First-principles data

Calculations on CpH adsorbed on Si-terminated CoSi2(111) with detailed balance with unit sticking on rev-vdW-DF2 (remark: this method missed its lab check on binding energies) yield a log10 of the desorption rate constant in s⁻¹ at 200 °C of 7.9, a log10 of the desorption rate constant in s⁻¹ at 300 °C of 9.7 and a log10 of the desorption rate constant in s⁻¹ at 400 °C of 11.0.